At the LDA on r2SCAN+rVV10 geometries level, a freestanding (001)-oriented monoclinic ZrO<sub>2</sub> (P21/c) thin film with a thickness of 6 cation layers (2×1 in-plane supercell, bare slab, 1 Ta replacing Zr plus 1 N replacing O in a 54 Å² cell, dopants in the film's middle layers) (remark: not checked against measurements) shows a solution energy, taking up monoclinic TaON and giving off monoclinic ZrO<sub>2</sub> of 0.603 eV per Ta and a vacuum-level step change abs(ΔE<sub>vac</sub>(doped) − ΔE<sub>vac</sub>(undoped)) of 0.16 eV.